single niobium atom on the (211) face of tungsten by r2SCAN+rVV10 (remark: this method missed its lab check on metal adatoms; the program warned about an electronic state; the slab's magnetism may be an artefact) → E_ads (vs. isolated atom, negative = bound) -6.913 eV